Simulation summary

- Nb (columbium) in Fd-3m, #227: HSE06 calculated energy band gap 0.00 eV [expt.: Nb (Im-3m): band gap = 0 eV (a metal, no gap)]
- NbNi2 in I4/mmm, (001) surface, 11.7 Å film: HSE06 calculated energy band gap 0.00 eV
- BaPtTe(11-20) surface in P63/mmc, #194, 4.6 Å film: r2SCAN calculated energy band gap 0.30 eV
- D022 TaNi3 in I4/mmm, (100) surface, 5.4 Å film: HSE06 calculated energy band gap 0.00 eV
- AgCuTl2Cl6 in I4/mmm: LDA calculated energy band gap 0.00 eV
- Sr3PbZr4Se12 in Pm, #6: r2SCAN calculated energy band gap 0.62 eV
- Mg3IrCu2(10-10) surface in P-3m1, #164, 11.4 Å film: HSE06 calculated energy band gap 0.00 eV
- Mg4As7P in P1: vdW-DF-cx calculated energy band gap 1.22 eV